Calculated properties

A pair made of manganese incorporated on the gallium sublattice and boron incorporated on the gallium sublattice in wurtzite gallium nitride (charge +1, spin 3/2, about C1 symmetry, nucleus: Ga with 4 N at 1.93 to 2.01 Å, 3.17 Å from the atom with the most spin) was studied in PBEsol on HSE06 geometries (remark: the isotropic part lacks core polarization), where its ⁶⁹Ga isotropic hyperfine coupling equals 19.9 MHz and its ⁶⁹Ga anisotropic hyperfine parameter b (A∥ = a + 2b) equals 1.45 MHz.
Rhodium incorporated on the gallium sublattice in beta-gallium oxide (charge +2, spin 1, on the Ga site with 6 O at a mean 2.00 Å, about Cs symmetry, nucleus: Ga with 4 O at 1.81 to 1.91 Å, 3.41 Å from the atom with the most spin, mean of 2 alike) was studied in DD-PBE0 on HSE06 geometries (remark: the isotropic part lacks core polarization), where its ⁶⁹Ga isotropic hyperfine coupling equals -14.7 MHz and its ⁶⁹Ga anisotropic hyperfine parameter b (A∥ = a + 2b) equals 0.82 MHz.